| formula | symmetry | system | functional | remark | result |
|---|---|---|---|---|---|
| tetragonal CFe2SnW | P4/mmm, #123 | - | PBEsol | - | DOS near E_F (about ±0.2 eV) 0.645 states/eV per atom; degree of spin polarisation around E_F -40.27 %; max. atomic spin moment m_s 1.783 μ_B; orbital contribution to the magnetic moment of the most magnetic element 0.072 μ_B |
| monoclinic Cl4Cs2Pb | C2/m, #12 | - | PBEsol | without LO-TO splitting | highest-frequency Γ mode without LO–TO splitting 198 1/cm |
| orthorhombic BaF5Pd | Immm, #71 | +0.5% biaxial strain parallel to (001) | PBEsol | - | volume per atom 18.9 Å3/atom |
| monoclinic AgCuO3P | Pc, #7 | - | PBEsol | - | modulus of rigidity (Hill average) 18.67 GPa; Hill-averaged Young's modulus 47.36 GPa; Poisson's ratio (Hill) 0.268; isotropic aggregate V_P 3.541 km s⁻¹; polycrystalline shear wave velocity 1.993 km s⁻¹ |
| orthorhombic F5LuSr | Immm, #71 | - | PBEsol | doubtful | hole conductivity effective mass (directional harmonic mean) 3.216 m_0 |
| tetragonal Cd2OSe | P-4m2, #115 | - | HSE06 | - | K_0 70 GPa |
| orthorhombic yttrium diselenide (YSe2) | Immm, #71 | - | rSCAN | - | calculated smallest valence-to-conduction band gap at the same k-point 1.025 eV |
| rhombohedral CaLa2MnO6 | R-3, #148 | - | r²SCAN+rVV10 | - | volume per atom 12.9 Å3/atom |